DFT results

[PBEsol] Ga₅Al₃P₅As₃ in Pm, S atom occupying a P lattice site (SP) (site 5 of 5), substituted fraction x = 1/10: computed ε(lowest unoccupied) − ε(highest occupied) = 0.000 eV
[HSE06] Mg₂Hf₂Pt₃ in R3m, neutral Pt vacancy (VPt) (site 1 of 3), supercell of 28 atoms: computed ε(lowest unoccupied) − ε(highest occupied) = 0.000 eV